{"compound": "pyrochlore Lu₂Mn₂O₇", "system": "temperature: 300", "method": "Boltzmann equation in the hybrid HSE06", "average phonon linewidth-to-frequency ratio at 300 K from the Boltzmann transport equation with HSE06 [%]": 3.11, "relative coherence contribution to the lattice thermal conductivity at 300 K (BTE, HSE06) [%]": 16.40}
{"compound": "LuS₃Sr₂", "space_group": "P3̄m1", "method": "r2SCAN, for the best-conducting or the mean polarisation", "photon energy at which the interband ε_2 reaches 1 for the best-conducting or the mean polarization [eV]": 0.71, "energy of the lowest-lying plasmon mode for the most conducting or the mean polarization [eV]": 1.85}
{"compound": "InGaAl2Bi3As", "space_group": "Cm", "method": "r2SCAN, with independent particles", "extinction coefficient k of the film at 365 nm": 2.53, "index of refraction of the film at 365 nm": 4.01}
{"compound": "CaLiPd₂Y", "space_group": "Pnma", "method": "r²SCAN", "resistivity ρ at 300 K [μΩ-cm]": 36.3}